Relaxed structures from a DFT study of an O vacancy near the interface of amorphous HfO2 on amorphous InGaZnO4

They can include metastable forms and reference structures, such as a clean host or a free molecule. Learned potentials proposed many of the starting structures, and made any amorphous part.

A reaction's end (Ga20H2Hf40In20O159Zn20, charge +2), relaxed in r2SCAN:
261
Lattice="11 0 0 0 11 0 0 0 26.3517" pbc="T T T"
O 5.978 8.382 0.021
O 7.849 0.994 0.094
In 1.764 9.273 0.125
O 4.212 5.696 0.433
O 5.159 0.042 0.494
Ga 0.931 4.301 0.702
O 10.351 5.511 0.758
In 9.551 2.117 0.894
O 3.377 8.182 0.902
Zn 5.241 1.996 1.01
O 0.266 7.888 1.03
Zn 7.012 7.484 1.503
O 7.204 5.388 1.604
O 7.574 9.704 1.566
In 9.713 9.56 1.832
O 0.794 10.228 1.781
In 4.83 9.536 1.894
In 1.893 1.004 1.955
O 0.75 2.807 1.954
O 1.813 5.325 2.009
Zn 7.286 0.56 2.128
O 3.676 2.123 2.217
Ga 9.015 5.468 2.172
In 3.611 6.566 2.346
O 8.827 7.425 2.25
O 6.618 2.393 2.396
Ga 0.639 6.758 2.445
O 9.291 0.746 2.577
O 9.214 3.602 2.603
Zn 6.162 4.219 2.755
O 5.421 7.691 2.759
Zn 2.955 3.724 2.922
O 3.198 10.42 2.909
O 1.899 7.77 3.252
O 5.845 10.842 3.421
O 4.518 4.839 3.458
O 10.431 5.877 3.571
Ga 1.569 9.582 3.571
Zn 4.238 0.926 3.752
In 0.108 3.82 3.762
Zn 8.095 2.521 3.895
O 10.347 9.283 3.899
O 1.179 0.633 4.071
O 7.668 5.965 4.53
In 9.132 7.578 4.475
In 10.155 0.374 4.575
O 1.99 3.998 4.591
In 5.83 7.188 4.744
O 3.701 6.823 4.895
Ga 6.831 10.372 4.873
O 7.321 8.653 4.994
O 6.764 3.239 5.142
O 8.145 0.699 5.215
O 10.147 2.663 5.176
O 3.71 1.745 5.407
O 2.021 9.455 5.442
In 3.658 4.807 5.545
Ga 7.243 4.819 5.913
In 1.977 0.65 6.075
Zn 5.384 2.17 6.117
Ga 2.972 8.012 6.062
O 5.958 0.099 6.347
O 5.618 5.626 6.323
O 9.908 7.52 6.443
O 10.922 10.776 6.481
O 4.715 8.504 6.674
Zn 0.367 8.821 6.727
Ga 10.578 3.087 6.924
Ga 7.695 1.006 7.08
O 0.029 4.79 7.436
O 8.294 4.917 7.431
O 1.805 7.438 7.354
Ga 4.819 10.161 7.469
O 0.939 1.961 7.608
O 3.254 4.504 7.564
Ga 9.717 6.124 7.579
Zn 5.509 7.017 7.7
O 3.098 10.785 7.704
O 6.406 2.237 7.778
O 9.136 2.203 7.761
Zn 1.712 5.627 8.032
O 8.417 10.632 8.082
In 10.357 0.433 8.429
O 7.152 7.32 8.66
O 0.526 9.571 8.812
In 7.766 3.474 8.957
O 5.688 10.409 9.054
Zn 1.927 2.371 9.175
Ga 4.192 4.562 9.221
O 4.458 6.469 9.228
Ga 2.296 10.062 9.229
O 10.15 6.705 9.335
In 7.518 9.228 9.27
Zn 5.48 1.432 9.457
O 3.851 2.737 9.578
O 3.554 8.925 9.915
O 6.053 4.501 10
Ga 10.807 8.364 10.028
O 2.339 5.44 10.11
O 2.08 0.54 10.272
O 10.057 0.971 10.412
O 7.144 1.99 10.372
In 6.288 6.612 10.496
Ga 3.081 7.182 10.476
O 9.214 9.086 10.644
O 8.92 3.991 10.683
Ga 9.518 5.728 10.793
O 1.179 2.849 10.96
O 1.298 7.935 11.032
Ga 4.849 9.877 10.994
O 6.409 8.78 11.095
O 4.995 0.69 11.258
In 8.311 0.659 11.401
In 3.346 1.865 11.531
Zn 0.596 0.669 11.556
Ga 1.599 4.512 11.613
O 8.086 6.476 11.643
Zn 6.881 3.362 11.777
O 4.481 6.731 11.844
O 10.893 5.319 11.948
O 3.298 3.897 12.271
In 9.984 3.265 12.493
In 8.511 8.509 12.605
O 4.088 9.393 12.633
O 0.285 10.036 12.583
Ga 4.378 5.212 12.831
Ga 0.967 8.379 12.887
O 8.151 2.191 12.966
O 8.021 10.553 13.085
O 6.058 4.442 13.192
Zn 5.415 8.185 13.218
O 10.994 1.633 13.324
O 2.811 1.087 13.377
O 1.849 6.787 13.42
O 10.294 7.595 13.468
O 0.998 4.028 13.645
Zn 7.557 5.805 13.709
O 7.101 7.641 13.824
O 9.196 4.662 14.052
Zn 3.371 10.365 14.092
Hf 0.025 5.802 14.196
Zn 10.721 10.852 14.184
Hf 1.679 2.303 14.457
O 4.045 5.5 14.649
Hf 7.891 0.952 14.719
O 1.824 9.054 14.749
Hf 2.855 7.199 15.148
O 4.616 8.14 15.07
O 6.274 2.28 15.233
Hf 5.325 4.099 15.364
O 9.24 10.49 15.386
O 3.619 2.689 15.637
O 0.937 0.616 15.671
O 9.133 2.228 15.808
O 6.943 5.239 15.814
O 1.451 5.839 15.779
O 4.053 10.639 15.931
O 6.642 10.814 15.937
O 10.015 5.93 16.095
O 1.125 3.111 16.221
Hf 8.827 4.293 16.181
Hf 5.567 9.088 16.513
Hf 5.087 1.208 16.566
O 7.34 8.158 16.677
Hf 1.222 9.788 16.684
O 10.707 8.36 16.957
Hf 8.9 9.368 17.003
O 2.292 7.882 17.069
Hf 10.783 1.815 17.222
O 4.895 4.108 17.343
Hf 0.543 6.549 17.437
Hf 2.624 3.39 17.483
O 10.211 3.801 17.595
O 4.899 7.433 17.714
O 10.603 10.768 17.755
O 7.788 4.454 18.021
Hf 6.565 6.232 17.964
O 6.359 1.486 18.173
O 3.888 1.926 18.21
O 2.382 10.21 18.193
O 5.088 9.893 18.422
O 1.464 1.995 18.483
O 1.954 5.069 18.518
O 8.09 10.3 18.54
Hf 3.46 8.39 18.92
O 9.598 1.824 18.952
Hf 5.654 3.2 19.145
O 10.415 5.964 19.094
O 7.824 7.207 19.054
Hf 9.241 3.803 19.38
O 5.65 5.338 19.517
O 1.584 7.635 19.544
Hf 2.815 0.709 19.582
Hf 6.368 10.921 19.673
Hf 9.708 10.994 19.781
O 10.078 8.903 19.927
O 7.39 3.058 20.246
Hf 1.034 5.5 20.334
O 4.884 1.134 20.421
O 0.718 0.082 20.481
Hf 9.155 7.1 20.48
O 3.041 9.81 20.5
O 0.128 3.697 20.627
O 4.196 7.499 20.626
O 4.391 3.595 20.678
O 8.028 0.157 20.914
O 8.785 5.103 20.905
Hf 0.905 9.014 20.963
O 2.481 1.884 21.252
Hf 4.441 5.536 21.331
H 9.855 1.388 21.383
O 6.053 9.656 21.35
O 0.079 6.952 21.605
Hf 0.605 2 21.804
O 2.367 5.721 21.807
Hf 7.395 4.077 22.026
O 8.064 7.746 22.022
O 6.209 5.656 22.172
Hf 4.237 9.117 22.167
Hf 4.27 2.18 22.319
O 10.069 9.662 22.437
Hf 7.948 9.757 22.429
H 9.098 1.991 22.511
O 2.129 8.536 22.523
O 4.125 0.024 22.873
O 6.237 2.533 22.903
O 8.786 2.722 23.1
O 4.096 4.184 23.085
O 0.768 0.686 23.433
O 0.478 3.245 23.413
Hf 1.433 6.863 23.36
O 8.304 5.179 23.482
O 5.062 7.779 23.457
Hf 7.045 6.88 23.727
O 8.546 0.182 23.964
O 7.377 8.87 24.147
O 3.315 2.002 24.221
Hf 9.866 4.183 24.323
O 10.864 5.974 24.422
Hf 10.404 10.39 24.352
O 6.096 0.246 24.582
Hf 7.268 1.904 24.621
O 2.87 6.263 24.56
O 0.51 8.536 24.764
O 5.736 5.747 24.886
Hf 4.085 0.164 24.956
Hf 1.296 1.971 25.02
O 3.429 9.281 24.974
Hf 4.059 4.312 25.103
O 8.215 6.688 25.531
Hf 4.365 7.39 25.507
O 8.329 3.467 25.58
O 5.57 2.969 25.689
O 10.779 0.767 25.837
O 10.824 3.256 25.896
O 2.297 3.666 25.937
Hf 10.078 7.255 25.854
Hf 7.254 9.997 25.864
O 9.332 9.317 25.955
Zn 7.077 4.915 26.082
O 2.373 0.536 26.186

A reaction's end (Ga20H2Hf40In20O159Zn20, charge +2), relaxed in r2SCAN:
261
Lattice="11 0 0 0 11 0 0 0 26.3517" pbc="T T T"
O 5.978 8.402 0.012
O 7.887 0.992 0.076
In 1.771 9.286 0.12
O 4.219 5.706 0.432
O 5.183 0.061 0.495
Ga 0.937 4.301 0.704
O 10.359 5.511 0.773
In 9.557 2.134 0.905
O 3.381 8.195 0.887
Zn 5.254 2.019 1.003
O 0.257 7.9 1.041
Zn 7.022 7.479 1.471
O 7.198 5.389 1.628
O 7.587 9.71 1.556
In 9.722 9.558 1.828
O 0.802 10.237 1.784
In 1.905 1.012 1.947
In 4.844 9.543 1.882
O 0.763 2.816 1.968
O 1.82 5.332 2.009
Zn 7.291 0.561 2.115
O 3.687 2.133 2.216
Ga 9.013 5.473 2.178
In 3.615 6.574 2.333
O 8.823 7.427 2.262
O 6.633 2.393 2.394
Ga 0.643 6.763 2.447
O 9.294 0.758 2.581
O 9.222 3.612 2.617
O 5.426 7.696 2.744
Zn 6.169 4.212 2.783
Zn 2.955 3.731 2.921
O 3.21 10.425 2.901
O 1.91 7.777 3.247
O 5.854 10.844 3.419
O 4.52 4.846 3.463
O 10.438 5.888 3.582
Ga 1.582 9.591 3.564
Zn 4.247 0.93 3.744
In 0.112 3.831 3.769
Zn 8.106 2.513 3.894
O 10.347 9.288 3.9
O 1.188 0.636 4.07
O 7.671 5.968 4.534
In 9.132 7.585 4.473
In 10.161 0.377 4.571
O 1.994 4.001 4.597
In 5.834 7.186 4.726
O 3.707 6.835 4.899
Ga 6.835 10.374 4.872
O 7.318 8.654 5.003
O 6.766 3.244 5.133
O 8.15 0.7 5.219
O 10.152 2.664 5.179
O 3.714 1.744 5.402
O 2.024 9.464 5.441
In 3.66 4.817 5.541
Ga 7.242 4.822 5.911
In 1.978 0.66 6.072
Zn 5.385 2.176 6.106
Ga 2.974 8.023 6.063
O 5.962 0.105 6.347
O 5.618 5.627 6.322
O 9.904 7.53 6.446
O 10.923 10.783 6.482
O 4.709 8.517 6.685
Zn 0.367 8.83 6.716
Ga 10.574 3.092 6.925
Ga 7.691 1.012 7.078
O 0.024 4.797 7.435
O 8.29 4.921 7.431
O 1.802 7.449 7.353
Ga 4.817 10.175 7.469
O 0.933 1.968 7.614
O 3.251 4.511 7.562
Ga 9.71 6.131 7.576
Zn 5.507 7.023 7.69
O 3.097 10.804 7.71
O 6.398 2.245 7.775
O 9.13 2.211 7.763
Zn 1.708 5.634 8.015
O 8.413 10.644 8.09
In 10.353 0.443 8.426
O 7.149 7.32 8.655
O 0.525 9.585 8.817
In 7.755 3.482 8.952
O 5.684 10.417 9.057
Zn 1.911 2.39 9.184
Ga 4.183 4.574 9.217
O 4.45 6.485 9.223
Ga 2.294 10.08 9.231
O 10.14 6.707 9.334
In 7.51 9.229 9.259
Zn 5.467 1.443 9.453
O 3.835 2.752 9.591
O 3.54 8.94 9.93
O 6.04 4.512 9.998
Ga 10.799 8.368 10.016
O 2.337 5.445 10.109
O 2.072 0.559 10.278
O 10.046 0.978 10.414
O 7.128 2.006 10.369
In 6.275 6.619 10.491
Ga 3.073 7.19 10.469
O 9.207 9.089 10.637
O 8.906 3.997 10.685
Ga 9.508 5.732 10.791
O 1.139 2.872 10.962
O 1.282 7.923 11.025
Ga 4.849 9.883 11
O 6.403 8.778 11.088
O 4.987 0.698 11.256
In 8.29 0.661 11.382
In 3.34 1.872 11.537
Zn 0.585 0.664 11.551
Ga 1.585 4.53 11.607
O 8.072 6.476 11.641
Zn 6.886 3.375 11.776
O 4.466 6.734 11.845
O 10.88 5.329 11.953
O 3.266 3.9 12.293
In 9.998 3.255 12.471
In 8.482 8.515 12.588
O 4.093 9.405 12.644
O 0.288 10.031 12.576
Ga 4.361 5.217 12.83
Ga 0.937 8.364 12.871
O 8.161 2.187 12.961
O 7.949 10.553 13.051
O 6.038 4.436 13.194
Zn 5.4 8.185 13.235
O 0.01 1.632 13.322
O 2.815 1.102 13.389
O 1.823 6.791 13.427
O 10.265 7.597 13.473
O 0.966 4.032 13.664
Zn 7.548 5.802 13.7
O 7.088 7.635 13.817
O 9.172 4.646 14.051
Zn 3.365 10.375 14.096
Hf 10.989 5.798 14.204
Zn 10.757 10.861 14.182
Hf 1.679 2.317 14.468
Hf 7.891 0.939 14.696
O 4.026 5.505 14.652
O 1.814 9.067 14.76
O 4.583 8.141 15.083
O 6.289 2.279 15.249
Hf 2.823 7.199 15.153
O 9.23 10.446 15.295
Hf 5.306 4.095 15.354
O 3.633 2.697 15.644
O 0.944 0.632 15.682
O 9.14 2.192 15.811
O 6.929 5.234 15.813
O 1.413 5.848 15.783
O 4.065 10.653 15.933
O 6.665 10.784 15.952
O 9.975 5.904 16.108
O 1.141 3.124 16.245
Hf 8.788 4.259 16.172
Hf 5.509 9.092 16.536
Hf 5.119 1.206 16.587
O 7.263 8.095 16.624
Hf 1.196 9.777 16.675
O 10.66 8.352 16.934
Hf 8.819 9.305 16.873
O 2.256 7.888 17.08
Hf 10.807 1.841 17.246
O 4.887 4.15 17.341
Hf 0.509 6.547 17.446
Hf 2.653 3.407 17.498
O 10.168 3.777 17.59
O 10.539 10.768 17.669
O 4.872 7.463 17.753
Hf 6.541 6.237 17.932
O 7.725 4.391 18.027
O 6.391 1.497 18.192
O 3.923 1.94 18.209
O 2.324 10.229 18.205
O 5.037 9.945 18.437
O 8.033 10.207 18.445
O 1.494 1.999 18.497
O 1.944 5.074 18.517
O 7.855 7.17 18.995
Hf 3.405 8.398 18.964
O 9.697 1.819 19.071
Hf 5.711 3.253 19.143
O 10.404 5.928 19.092
Hf 9.228 3.802 19.392
O 5.652 5.374 19.521
Hf 2.857 0.726 19.574
O 1.561 7.633 19.575
Hf 9.669 10.859 19.585
Hf 6.349 10.922 19.686
O 10.085 8.854 19.909
O 7.409 3.051 20.283
Hf 1.034 5.504 20.348
O 4.865 1.11 20.427
O 0.556 0.114 20.55
Hf 9.133 7.067 20.479
O 2.975 9.837 20.526
O 0.117 3.688 20.645
O 4.189 7.527 20.649
O 4.42 3.598 20.666
O 8.097 0.107 20.832
O 8.787 5.094 20.91
Hf 0.848 9.034 21.037
O 2.475 1.885 21.254
Hf 4.471 5.541 21.348
O 6.051 9.697 21.371
O 0.062 6.933 21.613
H 9.689 1.313 21.663
Hf 0.614 1.992 21.795
O 2.375 5.718 21.806
O 8.03 7.76 21.982
Hf 7.462 4.035 22.1
H 9.414 1.819 22.222
O 6.231 5.612 22.2
Hf 4.213 9.127 22.199
Hf 4.283 2.192 22.329
Hf 7.962 9.754 22.418
O 2.12 8.525 22.541
O 10.102 9.59 22.461
O 4.124 0.045 22.874
O 6.229 2.52 22.909
O 4.094 4.188 23.079
O 8.761 2.795 23.203
O 0.788 0.669 23.421
O 0.496 3.224 23.412
Hf 1.43 6.839 23.375
O 5.062 7.772 23.439
O 8.36 5.276 23.482
Hf 7.055 6.877 23.737
O 8.572 0.162 23.946
O 7.392 8.87 24.132
O 3.343 2.02 24.235
Hf 9.832 4.16 24.342
O 10.879 5.97 24.441
Hf 10.423 10.378 24.365
O 6.125 0.261 24.573
Hf 7.345 1.911 24.599
O 2.881 6.259 24.562
O 0.534 8.531 24.782
O 5.741 5.761 24.889
O 3.462 9.293 24.946
Hf 4.115 0.179 24.959
Hf 1.305 1.972 25.01
Hf 4.059 4.314 25.103
Hf 4.373 7.399 25.498
O 8.203 6.711 25.576
O 5.594 3.017 25.704
O 8.337 3.486 25.656
O 10.805 0.757 25.833
Hf 7.272 10.005 25.85
O 10.841 3.243 25.904
O 2.306 3.665 25.944
Hf 10.082 7.241 25.86
O 9.346 9.319 25.949
Zn 7.025 4.886 26.117
O 2.394 0.529 26.184

A reaction's end (Ga20H2Hf40In20O159Zn20, charge +2), relaxed in HSE06:
261
Lattice="11 0 0 0 11 0 0 0 26.3517" pbc="T T T"
O 5.982 8.389 0.024
O 7.847 0.999 0.098
In 1.767 9.269 0.129
O 4.214 5.705 0.421
O 5.158 0.037 0.501
Ga 0.938 4.298 0.704
O 10.362 5.515 0.746
In 9.545 2.107 0.889
O 3.378 8.185 0.897
Zn 5.242 1.988 1.02
O 0.258 7.893 1.035
Zn 7.022 7.489 1.509
O 7.219 5.385 1.608
O 7.604 9.698 1.553
In 9.724 9.551 1.832
O 0.8 10.224 1.776
In 4.827 9.531 1.887
In 1.896 0.996 1.955
O 0.798 2.821 1.973
O 1.824 5.339 1.989
Zn 7.292 0.547 2.13
O 3.672 2.111 2.223
Ga 9.031 5.46 2.159
In 3.615 6.567 2.323
O 8.835 7.413 2.261
O 6.618 2.387 2.409
Ga 0.644 6.755 2.439
O 9.297 0.75 2.577
O 9.235 3.594 2.585
O 5.417 7.692 2.748
Zn 6.168 4.219 2.756
Zn 2.95 3.722 2.91
O 3.201 10.412 2.893
O 1.905 7.767 3.237
O 4.513 4.847 3.443
O 5.855 10.819 3.419
O 10.443 5.861 3.557
Ga 1.584 9.577 3.557
Zn 4.243 0.909 3.744
In 0.116 3.816 3.762
Zn 8.111 2.517 3.892
O 10.328 9.272 3.89
O 1.177 0.609 4.067
O 7.67 5.957 4.535
In 9.125 7.567 4.468
In 10.159 0.353 4.568
O 1.996 4.011 4.584
In 5.84 7.175 4.719
O 3.719 6.845 4.884
Ga 6.836 10.357 4.875
O 7.313 8.636 4.982
O 6.776 3.234 5.146
O 8.156 0.673 5.22
O 10.16 2.654 5.164
O 3.719 1.691 5.415
O 2.022 9.447 5.426
In 3.647 4.846 5.519
Ga 7.239 4.815 5.916
In 1.978 0.622 6.064
Zn 5.395 2.154 6.112
Ga 2.984 8.022 6.056
O 5.971 0.083 6.348
O 5.621 5.637 6.3
O 9.907 7.481 6.425
O 10.92 10.754 6.469
O 4.708 8.509 6.684
Zn 0.364 8.793 6.704
Ga 10.584 3.057 6.915
Ga 7.699 0.986 7.08
O 1.806 7.415 7.314
O 0.029 4.761 7.422
O 8.285 4.9 7.437
O 3.283 4.509 7.53
Ga 4.819 10.162 7.47
O 0.941 1.93 7.587
Ga 9.72 6.091 7.567
Zn 5.506 7.018 7.691
O 3.09 10.759 7.696
O 6.421 2.219 7.779
O 9.143 2.185 7.759
Zn 1.719 5.606 8.005
O 8.411 10.614 8.085
In 10.35 0.399 8.408
O 7.13 7.337 8.671
O 0.524 9.543 8.8
In 7.773 3.451 8.959
Zn 1.95 2.325 9.147
O 5.683 10.404 9.054
Ga 4.21 4.555 9.189
O 4.459 6.457 9.224
Ga 2.288 10.045 9.223
O 10.128 6.667 9.328
In 7.506 9.231 9.282
Zn 5.483 1.427 9.466
O 3.856 2.748 9.572
O 3.54 8.918 9.929
O 6.065 4.505 9.971
Ga 10.794 8.328 9.997
O 2.326 5.442 10.074
O 2.084 0.526 10.255
O 10.054 0.916 10.384
O 7.141 1.989 10.385
In 6.278 6.612 10.487
Ga 3.084 7.168 10.462
O 9.211 9.042 10.633
O 8.906 3.97 10.712
Ga 9.498 5.708 10.799
O 1.211 2.826 10.936
O 1.282 7.904 11.003
Ga 4.835 9.879 11.001
O 6.397 8.783 11.093
O 4.955 0.694 11.248
In 8.335 0.706 11.418
Zn 0.593 0.675 11.537
In 3.325 1.881 11.524
Ga 1.58 4.504 11.549
O 8.062 6.46 11.634
Zn 6.893 3.396 11.769
O 4.47 6.72 11.833
O 10.894 5.302 11.935
O 3.252 3.919 12.272
In 9.969 3.295 12.57
In 8.494 8.511 12.581
O 4.092 9.406 12.644
O 0.345 10.042 12.588
Ga 4.346 5.217 12.839
Ga 0.942 8.36 12.837
O 8.149 2.21 12.982
O 8.051 10.569 13.07
O 6.028 4.447 13.192
Zn 5.405 8.188 13.224
O 10.985 1.633 13.309
O 2.809 1.118 13.377
O 1.834 6.817 13.433
O 10.279 7.597 13.431
O 0.935 4.021 13.677
Zn 7.526 5.821 13.728
O 7.104 7.663 13.81
O 9.18 4.696 14.064
Zn 3.356 10.385 14.09
Hf 0.027 5.819 14.202
Zn 10.735 10.844 14.175
Hf 1.659 2.304 14.465
Hf 7.896 0.957 14.726
O 4.033 5.508 14.656
O 1.832 9.076 14.794
O 4.622 8.136 15.083
O 6.27 2.284 15.243
Hf 2.846 7.23 15.159
Hf 5.313 4.102 15.365
O 9.25 10.508 15.385
O 3.615 2.697 15.647
O 0.932 0.625 15.679
O 9.13 2.245 15.809
O 6.935 5.235 15.816
O 1.447 5.866 15.777
O 4.088 10.648 15.923
O 6.663 10.822 15.954
O 10.023 5.936 16.098
O 1.128 3.112 16.234
Hf 8.825 4.307 16.191
Hf 5.571 9.097 16.52
Hf 5.096 1.216 16.579
O 7.345 8.168 16.694
Hf 1.218 9.793 16.698
O 10.7 8.371 16.964
Hf 8.897 9.389 17.002
O 2.286 7.884 17.087
Hf 10.782 1.825 17.23
O 4.895 4.097 17.348
Hf 0.542 6.558 17.441
Hf 2.627 3.389 17.49
O 10.205 3.803 17.598
O 4.903 7.448 17.722
O 10.596 10.776 17.76
O 7.8 4.483 18.026
Hf 6.566 6.244 17.985
O 6.357 1.491 18.189
O 3.889 1.929 18.219
O 2.392 10.211 18.197
O 5.094 9.899 18.427
O 1.47 1.992 18.484
O 1.947 5.072 18.517
O 8.094 10.306 18.549
Hf 3.462 8.396 18.928
O 9.608 1.833 18.96
O 10.419 5.971 19.102
O 7.819 7.209 19.08
Hf 5.645 3.201 19.155
Hf 9.243 3.81 19.386
O 5.638 5.335 19.52
Hf 2.813 0.711 19.588
O 1.588 7.638 19.552
Hf 6.371 10.922 19.681
Hf 9.71 10.999 19.782
O 10.08 8.91 19.946
O 7.391 3.076 20.245
Hf 1.036 5.504 20.334
O 4.882 1.136 20.427
O 0.718 0.082 20.49
Hf 9.158 7.101 20.492
O 3.041 9.809 20.504
O 0.133 3.704 20.634
O 4.195 7.5 20.635
O 4.393 3.596 20.69
O 8.033 0.153 20.917
O 8.796 5.103 20.916
Hf 0.906 9.013 20.97
O 2.481 1.882 21.258
Hf 4.442 5.535 21.341
H 9.853 1.394 21.383
O 6.057 9.663 21.355
O 0.089 6.958 21.607
Hf 0.604 2.001 21.809
O 2.367 5.72 21.809
Hf 7.399 4.075 22.032
O 8.07 7.753 22.031
O 6.215 5.653 22.172
Hf 4.241 9.117 22.165
Hf 4.268 2.177 22.324
Hf 7.952 9.763 22.438
O 2.132 8.535 22.526
O 10.065 9.661 22.457
H 9.081 1.984 22.558
O 4.13 0.02 22.882
O 6.236 2.538 22.907
O 8.774 2.724 23.123
O 4.1 4.182 23.089
O 0.759 0.694 23.44
O 0.46 3.24 23.424
Hf 1.442 6.863 23.36
O 8.306 5.176 23.485
O 5.065 7.781 23.456
Hf 7.049 6.882 23.721
O 8.538 0.178 23.977
O 7.372 8.871 24.147
O 3.306 1.991 24.217
Hf 9.863 4.186 24.34
O 10.872 5.977 24.419
Hf 10.401 10.395 24.36
O 6.093 0.254 24.596
Hf 7.246 1.918 24.64
O 2.881 6.268 24.557
O 0.521 8.542 24.778
O 5.741 5.755 24.885
Hf 4.083 0.163 24.96
Hf 1.295 1.972 25.023
O 3.43 9.283 24.981
Hf 4.059 4.329 25.103
O 8.229 6.691 25.52
Hf 4.374 7.402 25.502
O 8.327 3.47 25.589
O 5.559 2.969 25.692
O 10.776 0.773 25.842
Hf 10.089 7.26 25.849
O 10.822 3.25 25.915
O 2.293 3.674 25.924
O 9.341 9.314 25.949
Hf 7.263 9.999 25.86
Zn 7.093 4.939 26.08
O 2.369 0.533 26.188
